| compound | symmetry | theory | result |
|---|---|---|---|
| Li5NaP2 | P3m1, no. 156 | GW (G₀W₀@PBE) | calculated smallest valence-to-conduction band gap at the same k-point 2.531 eV |
| Ga2STe | Fmmm, no. 69 | PBEsol | E_form -0.30 eV atom⁻¹ |